With r²SCAN with HSE06 band edges, we obtain for O vacancy in La2Zr2O7 [Fd-3m] (site 48f at 0.42 0.12 0.12, in the growth that favours it most) (remark: further charges may be stable) a defect formation energy E^f for a mid-gap Fermi level of -1.63 eV.

With DFT-r2SCAN, we obtain for a (0001)-oriented hexagonal nickel(II) telluride surface (outermost layer a half layer of Te, subsurface Ni) an isotropic surface stress f (tensile positive) of 2.0 N/m.

With DFT-HSE06, we obtain for Ni on the Pd site (Ni_Pd) in PdGeSeS2 [C2/m] a transition level ε(+/0) measured from the VBM of 0.03 eV and a transition level ε(+/0) measured down from the CBM of 2.01 eV.

Calculations on Al on the Ti site (Al_Ti) in Li3TlTiS4 [P-43m] with r²SCAN+rVV10 with HSE06 band edges (remark: further charges may be stable) yield an unpaired-spin count for q = +1 of 0.00, an unpaired-spin count for q = 0 of 1 and an unpaired-spin count for q = -1 of 0.00.

Calculations on a chemically disordered alloy of Sr(InxY1−x)2O4 (x = 0.875) [Pnma] with DFT-r2SCAN yield a mean atomic volume of 13 Å^3/atom.

Calculations on interstitial O in BaAl4O7 [Pmn21] with r²SCAN with HSE06 band edges (remark: further charges may be stable) yield a photoluminescence linewidth at room temperature for recombination of a conduction-band electron with the defect in charge state -1 of 1.01 eV.

With DFT-HSE06, we obtain for interstitial H next to interstitial O in β-Si3N4 [P63/m] a total magnetic moment in charge state +1 of 0 Bohr magnetons and a total magnetic moment in charge state -3 of 0 Bohr magnetons.

With DFT-HSE06, we obtain for S on O's site next to interstitial O in monoclinic HfO2 [P21/c] (remark: S_O–O_i(+6) has rearranged away from the named sites; S_O–O_i(+6) may not be converged; the host may rearrange around S_O(+6); S_O(+6) may not be converged) a binding energy E_b (positive means attraction) for S_O^•••••• + O_i^× → (S_O-O_i)^•••••• of 3.33 eV.